First-principles data

## TiZn (space group P4/mmm)
r2SCAN results
formation energy per atom: -0.27 eV per atom

## HfO2: polar orthorhombic HfO2 with 1 La, 1 O and 1 Ta added, and 2 Hf removed, in charge state −2, structure be27ce
PBEsol results
E − E_initial: -0.30 eV

## negatively charged NV center in diamond with cap and side germanium atoms at a strain of (+1, +0.5, 0)%
PBE (216 sites) results
zero-field splitting D: 2219 MHz
¹³C hyperfine dipole–dipole term b at the C1 position: 23.6 MHz

## Si: the Si(001) surface with 4 N and 2 H added, structure 738584
PBEsol results
E − E_initial: -0.58 eV

## InP: InP with 2 N added, and 2 In and 1 P removed, structure 22c48e
PBEsol results
E − E_initial: 0.14 eV

## Ti3Ge (space group P-62m)
r2SCAN results
D_calc: 5.33 g/cm^3
decomposition energy (negative if stable): 132 meV per atom
energy of cohesion: 4.85 eV per atom
N(EF): 0.66 per eV per atom

## Σ5(210) tungsten grain boundary containing two B impurity atoms
PBE results
excess energy per unit grain boundary area: -2.88 J/m2
W_sep: 5.43 J/m2
segregation energy E_seg of the most weakly bound solute atom: -3.28 eV
dilation perpendicular to the boundary plane: 0.647 angstrom

## Na2Sc4Pd5 (space group I4/mmm)
r2SCAN+rVV10 results
D_calc: 5.84 g/cm^3
decomposition energy (negative if stable): 46 meV per atom
energy of cohesion: 4.46 eV per atom
N(EF): 0.50 per eV per atom

## K2O6PV (space group P21212)
r2SCAN results
magnetic moment: 0.00 μB/atom

## BiMg2O6V (space group Cmcm)
HSE06 results
computed electronic band gap: 4.69 eV

## indium(I) chloride (InCl) (space group P4/nmm)
r2SCAN+rVV10 results
D_calc: 4.39 g/cm^3
decomposition energy (negative if stable): 34 meV per atom
energy of cohesion: 2.96 eV per atom
measured: InCl (P213): density 4180 kg/m³ (298 K), cohesive energy 2.95 eV per atom

## AlB2N3 (space group P-62m)
r2SCAN+D4 results
mean atomic volume: 11.9 Å³/atom